Computed values

Nb₄TiSi₃ (I4/mcm) by r2SCAN meta-GGA -> density 6.60 g/cm³, energy above competing phases -41 meV/atom, cohesive energy 6.35 eV/atom, states at Fermi level 0.26 per eV per atom
Hg₂CuTi (Fm3̄m), no spin by r2SCAN meta-GGA -> density 12.40 g/cm³, cohesive energy 2.30 eV/atom, states at Fermi level 0.536 per eV per atom
RbPbF3 (Pnma) by r2SCAN meta-GGA -> formation energy -2.68 eV/atom
cubic antiperovskite Ca3GeO (Pm-3m), (100) surface by r2SCAN meta-GGA (remark: may be polar) -> surface energy 1.09 J/m2
BiCuLaSb (P4/nmm) by r2SCAN meta-GGA -> density 8.49 g/cm³, energy above competing phases -4 meV/atom, cohesive energy 3.93 eV/atom, states at Fermi level 0.32 per eV per atom
Ca₂SrSi₂O₇ (I4/mmm) by r2SCAN meta-GGA -> density 4.52 g/cm³, energy above competing phases 210 meV/atom, cohesive energy 6.01 eV/atom
complex of a 4-fold coordinated vacancy with neighboring Al and Mg atoms in polar HfO₂ under Δμ(O) = −2 eV conditions by VASP (PBEsol, Makov-Payne) -> depth of the first electron 0.641 eV, optical depth of the first electron 1.71 eV, correlation energy U 0.148 eV
GaTeBr (Pnnm) by r2SCAN+D4 -> net magnetic moment 0.00 μB/atom
TaCsB₆O₁₂ (R3̄) by r2SCAN+rVV10 -> density 3.90 g/cm³, cohesive energy 6.75 eV/atom
−2%-strained InAs with one Hg atom knocked off its site by VASP (LDA) -> displacement threshold 7.22 eV, barrier against return 0.333 eV, pair's relaxation volume -19.8 Å³
CaW2Al4 (I4/mmm) by r2SCAN meta-GGA -> density 7.08 g/cm³, energy above competing phases 46 meV/atom, cohesive energy 4.82 eV/atom, states at Fermi level 0.51 per eV per atom
InZnIO₆ (P4₂nm) by HSE06+D3 -> formation energy -0.96 eV/atom